Calculated properties

When a (101̄0)-oriented AlAs surface [P6₃mc] is calculated with r2SCAN+rVV10, the specific surface energy is 1.09 J/m^2. We ran r²SCAN on CoIn₈Sc₂ [P4/mmm] and found that its mean atomic volume is 21.5 Å³ per atom. We ran r²SCAN on O₄TiV₃ [P4̄m2] and found that its calculated E_g is 0.00 eV. When Al₈Cu₁₅In₈RhS₃₂ [P2] is calculated with r2SCANh, the mean atomic volume is 19.9 Å³ per atom. We ran GGA-PBEsol on a (101̄4)-oriented lithium niobate-type MgO₃Ti surface (remark: may be polar) and found that its specific surface energy is 2.43 J/m^2. We ran r²SCAN on Al₂₀Li₂Mg [I4/mmm] and found that its mean atomic volume is 16.4 Å³ per atom. We ran r²SCAN on BiNaO₆Ti₂ [I4mm] and found that its electron DOS mass is 3.38 mₑ, its hole DOS mass is 4.15 mₑ, its smallest splitting between the lowest and next conduction bands near the conduction band minimum is 0.06 eV, its lightest principal electron mass is 0.78 mₑ, its energy separation between the CBM and the opposite-spin conduction band edge is 0.00 eV and its vertical energy gap from the conduction band edge to the next band up is 1.35 eV. When CuI₁₂K₅Pb₃ [Pm] is calculated with HSEsol, the ΔH_f is -1.09 eV per atom. When O₆Sn₅ [C2/c] is calculated with r²SCAN, the ΔH_f is -1.48 eV per atom. We ran r²SCAN on W as a dilute alloying solute in C₁₆Hf₁₅W [Im3̄m] and found that its dopant solution energy is -0.14 eV, its dopant ΔH_sol at saturation is 0.22 eV, its dopant relaxation volume is -6.0 Å3 and its solute-vacancy binding energy is 0.32 eV. We ran r²SCAN on Ti8Ru16Si8H [Imm2] (no spin) and found that its ΔH_f is -0.88 eV per atom. When the (001) surface of Mg3ZnSb2N6 [P21] is calculated with r2SCAN+rVV10, the specific surface energy is 1.47 J/m^2. When Ba₄HfO₆ [R3̄c] is calculated with r²SCAN, the ΔH_f is -3.14 eV per atom. We ran HSE on Cl₃FrGe [Pm3̄m] and found that its calculated direct gap E_g^dir is 1.36 eV and its calculated band gap with SOC is 1.21 eV. When Mg3Hg2Be5F20 [I41/a] is calculated with r²SCAN, the crystal density is 5.01 g/cm³, the energy relative to the most stable decomposition products is 71 meV/atom and the cohesive energy per atom is 4.57 eV per atom. We ran OFR2 on Al₁₈GeMgMo₉Zn₇ [P1] and found that its ΔH_f is -0.25 eV per atom. We ran r²SCAN on C₂GaSn₂Ta₄ [P6̄m2] and found that its ΔH_f is -0.38 eV per atom. We ran r²SCAN on a (201̄)-oriented Ni₅Si₄ surface [P2₁/m] (treated as non-magnetic) and found that its specific surface energy is 1.94 J/m^2. When Hf₃N₂P₂ [R3̄m] is calculated with r²SCAN, the compression modulus is 162 GPa. When a (001)-oriented LaMnSi surface [P4/nmm] is calculated with r²SCAN, the specific surface energy is 0.62 J/m^2. We ran r2SCAN+rVV10 on a (110)-oriented Bi₂S₁₂Si₃Sr₃ surface [Ia3̄d] and found that its valence band maximum below the vacuum level is 5.32 eV. When F₄RbSc [Cmcm] is calculated with r²SCAN, the compression modulus is 33 GPa. When a (105)-oriented N₅Sc₄Ta surface [Immm] is calculated with r²SCAN, the specific surface energy is 1.45 J/m^2. When S₄V₃ [C2/m] is calculated with HSE, the calculated E_g is 0.34 eV. We ran r²SCAN on a (114)-oriented Ge₂Ir₃Li surface [Pnma] and found that its specific surface energy is 1.41 J/m^2. We ran r²SCAN on Rb₂S₃SeZnZr [Cm] and found that its crystal density is 4.05 g/cm³, its energy relative to the most stable decomposition products is 60 meV/atom and its cohesive energy per atom is 3.97 eV per atom. When N₅ThY₄ [C2/m] is calculated with r²SCAN, the ΔH_f is -1.92 eV per atom. We ran r²SCAN on CsSScSe₂Zn [Cmcm] and found that its net spin moment is 0.00 μB/atom. We ran r²SCAN on AlMgY [P6̄2m] and found that its mean atomic volume is 23.7 Å³ per atom. When Hf₇O₁₆Sn [P2] is calculated with r²SCAN, the crystal density is 9.20 g/cm³, the energy relative to the most stable decomposition products is 31 meV/atom and the cohesive energy per atom is 7.41 eV per atom. We ran r²SCAN on the (110) surface of LaNi2Al3 [Cmcm] (no spin) and found that its specific surface energy is 1.53 J/m^2. We ran r²SCAN on Cs12Ag5BiCuTa5Te24 [F222] and found that its shear modulus G is 6 GPa and its Young's modulus is 14 GPa.